First-principles data

reaction Ru(cod)(CO)3* → Ru(cyclo[CCH2CH2CHCHCH2CH2CH])(CO)3* + H* on Ru(0001) precovered with 7.5 O per nm², 1.59 nm² cell, cod: 1,5-cyclooctadiene
functional: rev-vdW-DF2
remark: this method missed its lab check on clean surfaces' barriers; a ligand is bound by another atom than usual
forward activation barrier from the adsorbed reactant: 0.67 eV

reaction Zr(CH3CH(CH2)CH3)Br3* → ZrBr3* + CH3CH(CH2)CH3* on Al-terminated D023-ZrAl3(110)
functional: rev-vdW-DF2
remark: this method missed its lab check
forward activation barrier from the adsorbed reactant: 0.50 eV

reaction IrCp(CO)2* → Ir(cyclo[CCHCHCHCH])(CO)2* + H* on Ir(111) precovered with 7.4 O per nm², 1.61 nm² cell
functional: RPBE//rev-vdW-DF2
remark: the barrier may be far too high, as the path may not begin at the reactant's lowest pose
forward activation barrier from the adsorbed reactant: 2.06 eV
transition-state energy relative to the gas-phase reactant: 1.80 eV

Ni(iPr-amd)2* → Ni(CH3CH(CH2)NC(CH3)NCH(CH3)CH3)(iPr-amd)* + H* on Al/Ni-terminated NiAl(110) with 2.4 CH3 per nm² preadsorbed, 1.64 nm² cell, iPr-amd: N,N'-diisopropylacetamidinate
functional: optB88-vdW//rev-vdW-DF2
remark: the same calculation in rev-vdW-DF2 missed its lab check on clean surfaces' barriers; DFT didn't follow the whole path
forward activation barrier from the adsorbed reactant: 1.11 eV

dissociation of adsorbed CH3CH(CH3)OH into adsorbed CH3C(CH3)OH and H on O-precovered Mo(110) (10.7 O atoms per nm²), 1.12 nm² cell
functional: optB88-vdW//rev-vdW-DF2
remark: the same calculation in rev-vdW-DF2 missed its lab check on clean surfaces' barriers; the layer has a lower arrangement that the search missed
forward activation barrier from the adsorbed reactant: 1.49 eV
TS energy shift, covered minus clean surface, gas-referenced: 0.16 eV

formation of BH* and hfac* from BHOC(CF3)(CHC(CF3)(O))* on the (100) facet of Rh, hfac: hexafluoroacetylacetonate
functional: rev-vdW-DF2
remark: this method missed its lab check; further bonds break past the saddle
forward activation barrier from the adsorbed reactant: 0.70 eV

CH3NCH* dissociating to CH3N* + CH* on Al/Cu-terminated θ-CuAl2 (101)
functional: optB88-vdW//rev-vdW-DF2
remark: the same calculation in rev-vdW-DF2 missed its lab check; a lower path, on which other bonds change too, may exist
forward activation barrier from the adsorbed reactant: 1.59 eV

the reaction Sc(CH3)Cp2* → ScCp2* + CH3* on Al/Sc-terminated Al3Sc(111)
functional: RPBE//rev-vdW-DF2
remark: an adsorbate's ring lies on the surface, and has nearly left its metal
forward activation barrier from the adsorbed reactant: 0.18 eV

SiH2I2* → SiHI2* + H* step on Si-terminated CoSi2(111) at an N,N'-diisopropylacetamidinate (iPr-amd) precoverage of 1.3 nm⁻², 1.49 nm² cell, iPr-amd: N,N'-diisopropylacetamidinate
functional: RPBE//rev-vdW-DF2
remark: the barrier may be too low, as DFT didn't follow the whole path; the reactant is unbound in this method, so this means little
forward activation barrier from the adsorbed reactant: 1.47 eV

scission of Ti(C6H6)2* into Ti(C6H6)* and C6H6* on Si-terminated TiSi2 (111) in the C54 structure, precovered with 13.2 H atoms per nm², 1.82 nm² cell
functional: r2SCAN+rVV10//rev-vdW-DF2
remark: the same calculation in rev-vdW-DF2 missed its lab check on clean surfaces' barriers; the surface itself rearranges; the layer rearranges into a lower form than its reference; the layer has a lower arrangement that the search missed; counts from the reactant's rearranged layer; the search may have missed a lower arrangement of the layer; may include a further rebuilding of the surface; DFT didn't follow the whole path; the saddle is mainly another motion than the bond's breaking
forward activation barrier from the adsorbed reactant: 0.67 eV

CHCCC* → CCCC* + H* on Al/Ru-terminated RuAl(110)
functional: r2SCAN+rVV10//rev-vdW-DF2
remark: the same calculation in rev-vdW-DF2 missed its lab check; the slab's lower magnetic state isn't used
forward activation barrier from the adsorbed reactant: 0.65 eV

the reaction Al(C2H5)2(Cp)* → Al(C2H5)(Cp)* + C2H5* on Al/Co-terminated CoAl(110)
functional: r2SCAN+rVV10//rev-vdW-DF2
remark: the same calculation in rev-vdW-DF2 missed its lab check; an adsorbate's ring lies on the surface, and has nearly left its metal; the program warned about an electronic state; the slab's lower magnetic state isn't used; the top lies below the separated reactants or products
forward activation barrier from the adsorbed reactant: -0.02 eV

the reaction Hf(MeCp)N* → Hf(MeCp)* + N* on Hf/N-terminated HfN(100)
functional: optB88-vdW//rev-vdW-DF2
remark: the same calculation in rev-vdW-DF2 missed its lab check; the saddle has no imaginary mode on a rigid slab
forward activation barrier from the adsorbed reactant: 2.65 eV

WCl* → W* + Cl* on Si-terminated tetragonal WSi2(112) with 4.8 preadsorbed I atoms per nm², 1.24 nm² cell
functional: rev-vdW-DF2
remark: this method missed its lab check on clean surfaces' barriers; the saddle has no imaginary mode on a rigid slab; the surface itself rearranges; the layer rearranges into a higher form than its reference, and a lower one may exist
forward activation barrier from the adsorbed reactant: 0.39 eV
TS energy shift, covered minus clean surface, gas-referenced: -0.25 eV

the reaction CH3CH2CH2CH2* → CH3CH2CH2CH* + H* on Al-terminated Ni2Al3(10-11)
functional: rev-vdW-DF2
remark: this method missed its lab check
forward activation barrier from the adsorbed reactant: 1.39 eV

reaction Al(N(CH3)2)(dmap)* → Al(dmap)* + N(CH3)2* on Al/Cu-terminated η2-CuAl(001) (axes b < c < a), dmap: 1-dimethylamino-2-propoxide
functional: optB88-vdW//rev-vdW-DF2
remark: the same calculation in rev-vdW-DF2 missed its lab check
forward activation barrier from the adsorbed reactant: 1.20 eV

decomposition of surface-bound CH2CH(CH2)O to surface-bound CH2CHCH2 and oxygen adatom on Pt(111)
functional: RPBE//rev-vdW-DF2
forward activation barrier from the adsorbed reactant: 1.31 eV

the reaction Ta(CH3O)5(NH2)* → Ta(CH3O)5(NH)* + H* on N-terminated ε-TaN(10-11)
functional: rev-vdW-DF2
remark: this method missed its lab check
forward activation barrier from the adsorbed reactant: 1.22 eV